GW (G0W0@PBEsol) gives KrF3 in P21/c, #14 (under 1.5 GPa pressure) a calculated band gap E_g of 6.08 eV.
r2SCAN predicts that RuIr6Ni in P4/mmm, #123 has a cell volume per atom of 13.7 A^3/atom.